DFT results

| compound | functional | remark | breaking Si-Cl bond distance at the TS [Å] | magnitude of the imaginary frequency at the transition state in the rigid-slab approximation [cm-1] | net charge on the adsorbate at the saddle point (Bader partitioning) [e] | ZPE correction to E$_{a}$,fwd [eV] |
|---|---|---|---|---|---|---|
| elementary step SiCl$_{3}$F* → SiCl$_{2}$F* + Cl* at the Si/Ti-terminated (0001) surface of Ti$_{5}$Si$_{3}$ | rev-vdW-DF2 | the program warned about an electronic state; the barrier may be too low, as DFT didn't follow the whole path | 2.67 | 24 | -1.29 | 0.00 |